Simulation summary

## NaFe2CrOF8 (100) (space group Pnma, no. 62)
r²SCAN+U results
E_surf: 0.8 J/m²

## MgZrSnO4 (space group P21/c)
r²SCAN+rVV10 results
calculated E_g (direct): 2.33 eV